Task: estimate the hybrid DFT (HSE06) result for a nearest-neighbor Li<sub>Mg</sub>–Sc<sub>Mg</sub> pair in rock-salt magnesium monoxide (in its lowest form at each charge) (remark: the supercell may bias an open shell's anisotropy; not checked against measurements).
Answer: ε(+1/0) − E<sub>VBM</sub> at ΔV/V = +1.5% (hydrostatic) 0.039 eV and (+1/0) transition level above the valence band maximum under +2% biaxial (001) in-plane strain, for the lowest-energy orientation 0.038 eV